DFT results

Ge(100)-(2×1), with one F on each dimer atom, etch step (*Ge)GeF3 + Br(g) → *Ge• + GeBrF3(g) (Br• breaking the last Ge-Ge back bond; once the site has reacted with 2 F2), 1.28 nm² cell
functional: HSE06-D3(BJ)//r2SCAN+rVV10 with a ωB97M-V cluster correction
remark: r2SCAN+rVV10 missed its lab check on barriers; a barrierless path may exist; any barrier to the etchant's arrival is left out; its electronic state is in doubt; semilocal DFT tends to lower or remove radicals' barriers; the saddle covers only a later part of the step; without the halogen atom's spin-orbit coupling
energy of the transition state relative to the isolated reactants: -1.08 eV

a-SiO2 with a low mass density, reaction Si-O + NH3 → Si-NH2 + H-O of one molecule with one Si-O bond, mean of representative bonds, n = 3
functional: rev-vdW-DF2 on r2SCAN+rVV10 geometries
remark: barely checked against measurements; the glass is a bond-switching model; probably about 0.2 eV too low, to judge by coupled cluster on molecules
reaction barrier measured from the free molecule and the empty glass: 1.70 eV

La2Hf2O7 in non-crystalline form, reaction La-O + NH3 → La-NH2 + H-O of one molecule with one La-O bond, lowest of all such bonds tested
functional: rev-vdW-DF2 on r2SCAN+rVV10 geometries
remark: barely checked against measurements; a learned potential made the glass; probably about 0.2 eV too low, to judge by coupled cluster on molecules; the search is unsure in glasses with a metal; the energy may include a settling of the glass
reaction barrier measured from the free molecule and the empty glass: 0.27 eV

amorphous CaMgSi2O6, reaction Si-O + NH3 → Si-NH2 + H-O of one molecule with one Si-O bond, mean over 3 typical bonds
functional: r2SCAN on r2SCAN+rVV10 geometries
remark: barely checked against measurements; a learned potential made the glass; probably about 0.2 eV too low, to judge by coupled cluster on molecules; the search is unsure in glasses with a metal; at some sites it includes a lasting rearrangement of the glass
reaction barrier measured from the free molecule and the empty glass: 2.30 eV

bridged organosilica glass (SiCOH) with 25% CH2 and 75% O bridges (simulated as Si32C16O48H32), reaction Si-C + HBr → Si-Br + H-C of one molecule with one Si-C bond, for one 1.87 Å Si–C bond selected for low product energy, attacked Si coordinated by 2 O and 2 C, leaving C by 2 H and 2 Si, at 103°, 114° and 116° to the breaking bond
functional: rev-vdW-DF2 on r2SCAN+rVV10 geometries
remark: barely checked against measurements; the glass is a bond-switching model; other bonds change too; probably about 0.2 eV too low, to judge by coupled cluster on molecules
reaction barrier measured from the free molecule and the empty glass: 2.84 eV
Ea (from the molecule's lowest state next to the bond): 3.21 eV

MgSiO3 in non-crystalline form, reaction Si-O + H2 → Si-H + H-O of one molecule with one Si-O bond, mean of representative bonds, n = 3
functional: r2SCAN+rVV10
remark: barely checked against measurements; a learned potential made the glass; probably about 0.2 eV too low, to judge by coupled cluster on molecules; the search is unsure in glasses with a metal; at some sites a higher saddle may lie on the way
reaction barrier measured from the free molecule and the empty glass: 2.50 eV

HfAl2O5 in non-crystalline form, reaction Hf-O + H2 → Hf-H + H-O of one molecule with one Hf-O bond, lowest of all such bonds tested
functional: rev-vdW-DF2 on r2SCAN+rVV10 geometries
remark: barely checked against measurements; a learned potential made the glass; probably about 0.2 eV too low, to judge by coupled cluster on molecules; the search is unsure in glasses with a metal; the attacked bond doesn't fully break
reaction barrier measured from the free molecule and the empty glass: 1.34 eV

amorphous Si3N4 with 4.3 NH2 and 4.3 NH per nm², etch step (*N)3SiF + HCl(g) → (*N)2SiClF + *NH (HCl breaking the Si-N back bond), at the Si that starts bonded to F at 1.61, N at 1.74, N at 1.74 and N at 1.75 Å, whose 1.74 Å bond breaks, 1.16 nm² cell
functional: r2SCAN+rVV10
remark: this method missed its lab check on barriers; a higher saddle may lie on the way; its edge-sharing tetrahedra may be unusually reactive; one patch of a glass that a learned potential made; one site of one small amorphous model; the saddle covers only a later part of the step; the surface is metastable, as it has a lower form
E(TS) − E(separated reactants): 1.21 eV

Si(100)-(2×1), with one I on each dimer atom, etch step F(g) → F (on its neighbour Si), with none of the surface's bonds parted (the first reaction of F• near the Si-Si dimer bond of (*Si)2(*SiI)SiI), 1.18 nm² cell
functional: RPBE//r2SCAN+rVV10
remark: r2SCAN+rVV10 missed its lab check on barriers; a barrierless path may exist; a higher saddle may lie on the way; another bond may react more easily; includes the strain of a crowded layer; its electronic state is in doubt; semilocal DFT tends to lower or remove radicals' barriers; the etchant has already bound at the start; the path was followed in a higher electronic state; the saddle covers only a later part of the step; the saddle may be that of another motion
energy of the transition state relative to the isolated reactants: -2.25 eV

organosilicate glass (SiCOH) with one methyl group to three Si (modelled as Si30C10O55H30), reaction Si-CH3 + CH3OH → Si-OCH3 + CH4 of one molecule with one Si-CH3 bond, at one 1.84 Å bond picked as typical, with the attacked Si bonded to 3 O and 1 C, and the leaving C to 3 H and 1 Si at angles of 109°, 111° and 112° to the bond
functional: r2SCAN+rVV10
remark: barely checked against measurements; the glass is a bond-switching model; probably about 0.2 eV too low, to judge by coupled cluster on molecules
reaction barrier measured from the free molecule and the empty glass: 1.53 eV
Ea (from the molecule's lowest state next to the bond): 1.94 eV

amorphous ZrSiO4, reaction Si-O + NH3 → Si-NH2 + H-O of one molecule with one Si-O bond, at one 1.68 Å bond picked as typical, with the attacked Si bonded to 4 O, and the leaving O to 2 Si and 1 Zr at angles of 87° and 123° to the bond
functional: PBE0-D3(BJ) on r2SCAN+rVV10 geometries
remark: barely checked against measurements; a learned potential made the glass; other bonds change too; probably about 0.2 eV too low, to judge by coupled cluster on molecules; the search is unsure in glasses with a metal; the highest of 3 saddles; a higher saddle may lie on the way
reaction barrier measured from the free molecule and the empty glass: 2.33 eV

WO3 in non-crystalline form, reaction W-O + H2 → W-H + H-O of one molecule with one W-O bond, at one 1.7 Å bond picked for a low product, with the attacked W bonded to 4 O, and the leaving O to 1 W
functional: r2SCAN on r2SCAN+rVV10 geometries
remark: barely checked against measurements; a learned potential made the glass; its cells are open ones, with large voids; probably about 0.2 eV too low, to judge by coupled cluster on molecules; the search is unsure in glasses with a metal; reducing the cations instead may be far more favourable; the attacked bond doesn't fully break
reaction barrier measured from the free molecule and the empty glass: 1.38 eV
Ea (from the molecule's lowest state next to the bond): 1.42 eV

SiOₓ glass (x = 1.75, simulated as Si40O70), reaction Si-Si + HBr → Si-Br + H-Si of one molecule with one Si-Si bond, mean of representative bonds, n = 3
functional: r2SCAN+rVV10
remark: barely checked against measurements; the glass is a bond-switching model; probably about 0.2 eV too low, to judge by coupled cluster on molecules; many such bonds gave no path
reaction barrier measured from the free molecule and the empty glass: 2.01 eV
Ea (from the molecule's lowest state next to the bond): 1.45 eV

a-SiC:H with 42 at.% H (modeled as Si40C44H60), reaction Si-H + H2S → Si-SH + H2 of one molecule with one Si-H bond, mean of representative bonds, n = 3
functional: r2SCAN+rVV10
remark: barely checked against measurements; the glass is a bond-switching model; probably about 0.2 eV too low, to judge by coupled cluster on molecules
reaction barrier measured from the free molecule and the empty glass: 2.50 eV
Ea (from the molecule's lowest state next to the bond): 2.33 eV

a-Si:H (10% H, H12Si108 cell), reaction Si-Si + CH3OH → Si-OCH3 + H-Si of one molecule with one Si-Si bond, selected typical bond: 2.36 Å, target Si coordination: 4 Si, leaving Si coordination: 4 Si, angles to the bond at the leaving atom: 88°, 102°, 111°
functional: r2SCAN on r2SCAN+rVV10 geometries
remark: barely checked against measurements; a learned potential made the glass; some cells of the glass have a lower form; probably about 0.2 eV too low, to judge by coupled cluster on molecules; the highest of 3 saddles
reaction barrier measured from the free molecule and the empty glass: 3.33 eV

amorphous ZnSnO3, reaction Zn-O + NH3 → Zn-NH2 + H-O of one molecule with one Zn-O bond, lowest found in a search over such bonds
functional: rev-vdW-DF2 on r2SCAN+rVV10 geometries
remark: barely checked against measurements; a learned potential made the glass; probably about 0.2 eV too low, to judge by coupled cluster on molecules; the search is unsure in glasses with a metal; the energy may include a settling of the glass; a higher saddle may lie on the way
reaction barrier measured from the free molecule and the empty glass: 1.11 eV

GeO2 in non-crystalline form, reaction Ge-O + HCl → Ge-Cl + H-O of one molecule with one Ge-O bond, one bond selected for low ETS, r = 1.75 Å, CN(attacked Ge) = 4 O, CN(leaving O) = 2 Ge, θ(Ge–O–Ge) = 119°
functional: r2SCAN on r2SCAN+rVV10 geometries
remark: barely checked against measurements; a learned potential made the glass; other bonds change too; probably about 0.2 eV too low, to judge by coupled cluster on molecules; the highest of 3 saddles; a higher saddle may lie on the way
reaction barrier measured from the free molecule and the empty glass: 0.19 eV
Ea (from the molecule's lowest state next to the bond): 0.44 eV

amorphous InGaZnO4 with a surface OH density of 6.9 nm⁻², reaction O-H* + SiHCl3 → O-SiHCl2* + HCl (first ligand exchange), slab area 1.16 nm² per cell
functional: rev-vdW-DF2//r2SCAN+rVV10
remark: r2SCAN+rVV10 missed its lab check on barriers; a higher saddle may lie on the way; one patch of a glass that a learned potential made
ΔE‡ relative to separated reactants: -0.29 eV
ΔE‡_rev (adsorbed products → TS): 0.77 eV

GeSe in non-crystalline form, reaction Ge-Se + H2O → Ge-OH + H-Se of one molecule with one Ge-Se bond, cleavage of one 2.43 Å bond selected for a low-lying TS, attacked Ge coordinated to 2 Se and 2 Ge, departing Se to 2 Ge, bond angle 94° at that Se
functional: r2SCAN on r2SCAN+rVV10 geometries
remark: barely checked against measurements; a learned potential made the glass; probably about 0.2 eV too low, to judge by coupled cluster on molecules; the highest of 2 saddles
reaction barrier measured from the free molecule and the empty glass: 0.64 eV
Ea (from the molecule's lowest state next to the bond): 0.69 eV

amorphous GeSe2, reaction Se-Se + HCl → Se-Cl + H-Se of one molecule with one Se-Se bond, at one 2.35 Å bond picked as typical, with the attacked Se bonded to 1 Se and 1 Ge, and the leaving Se to 1 Se and 1 Ge at an angle of 99° to the bond
functional: r2SCAN on r2SCAN+rVV10 geometries
remark: barely checked against measurements; a learned potential made the glass; other bonds change too; probably about 0.2 eV too low, to judge by coupled cluster on molecules
reaction barrier measured from the free molecule and the empty glass: 1.47 eV
Ea (from the molecule's lowest state next to the bond): 1.70 eV

BSG (Si30B8O72, B:Si = 4:15), reaction B-O + HCl → B-Cl + H-O of one molecule with one B-O bond, one representative 1.36 Å B–O bond in a 143° B–O–Si linkage, with 3 O ligands on the attacked B and 1 B and 1 Si on the leaving O
functional: PBE0-D3(BJ) on r2SCAN+rVV10 geometries
remark: barely checked against measurements; the glass is a bond-switching model; probably about 0.2 eV too low, to judge by coupled cluster on molecules; the highest of 2 saddles
reaction barrier measured from the free molecule and the empty glass: 1.07 eV
Ea (from the molecule's lowest state next to the bond): 1.09 eV

non-crystalline SiBCN with 8 atom % H (represented by Si28B24N54C8H10), reaction Si-C + CH3OH → Si-OCH3 + H-C of one molecule with one Si-C bond, lowest of all such bonds tested
functional: r2SCAN+rVV10
remark: barely checked against measurements; the glass is a bond-switching model; this glass's gap and easiest reactions may be those of defects; probably about 0.2 eV too low, to judge by coupled cluster on molecules; the molecule may have easier ways to react; the attacked bond doesn't fully break
reaction barrier measured from the free molecule and the empty glass: -0.08 eV

organosilica glass (SiCOH) with equimolar CH3 and Si (model composition Si22C22O33H66), reaction Si-O + H2S → Si-SH + H-O of one molecule with one Si-O bond, one representative site, d(Si–O) = 1.61 Å, ∠Si–O–Si = 149°, attacked Si bound to 3 O + 1 C, leaving O to 2 Si
functional: r2SCAN on r2SCAN+rVV10 geometries
remark: barely checked against measurements; the glass is a bond-switching model; probably about 0.2 eV too low, to judge by coupled cluster on molecules; a higher saddle may lie on the way
reaction barrier measured from the free molecule and the empty glass: 2.11 eV
Ea (from the molecule's lowest state next to the bond): 2.29 eV